## In2Ga3AlN6 in P3m1
GFN1-xTB (tight binding) results
lowest optical phonon at the zone centre (negative if imaginary): 42.17 cm⁻¹

## SrHfSb2Te2 in P4mm, -2.25% equibiaxial strain in (100)
DFT-PBE results
lowest optical phonon at the zone centre (negative if imaginary): 37.41 cm⁻¹